Q: What does r2SCAN-L give for an Ag_{Mg} center in MgCa4Ba (space group P4/mmm, tetragonal) (site fraction 1/4) (remark: doubtful: it includes the strain energy of another functional's geometry)?
A: The ΔE_sub is -0.25 eV.

Task: estimate the r2SCAN+rVV10 result for Be substituting for Si in stannite Cu2ZnSiTe4 (space group I-42m) (1 in 5) (remark: doubtful).
Answer: ΔE_sub -0.45 eV

Task: estimate the r2SCAN+D3(BJ)-ATM+SOC result for a Mg_{In} center (site 2 of 2) in Ga6In2AsSb7 (space group P1, triclinic) (site fraction 1/6) (remark: doubtful: it includes the strain energy of another functional's geometry).
Answer: ΔE_sub -0.07 eV

Task: estimate the DFT-PBEsol result for a Pb_{Ga} center (next to 2 As and 2 Sb) in ordered GaAs0.25Sb0.75 (space group P-4m2, tetragonal) (site fraction 1/16) (remark: doubtful).
Answer: ΔE_sub 1.10 eV